Computed values

| crystal | space group | theory | computed electronic band gap [eV] |
|---|---|---|---|
| UCs<sub>3</sub>Br<sub>2</sub>Cl<sub>6</sub> | #12 | HSE | 2.02 |